Calculated properties

[r2SCAN ΔSCF on r2SCAN+rVV10 geometries] bare monoclinic HfO2(-111), surface Hf atom (bonded to 6 O, and to F of the adsorbate; 1.4 Å below the adsorbate-free surface's top heavy atom; one of 2 alike) beside reacted WF6 (split into F5W (on Hf and O) and F (on Hf)), coverage 0.76 per nm² (remark: its lab check passed, but had no case like this; its calibration, in a metal, may not carry over; other products may be lower; less sure for a transition metal in a compound): BE(Hf 4f7/2) relative to E_vac of the surface prior to adsorption (single-line experimental calibration) = 21.71 eV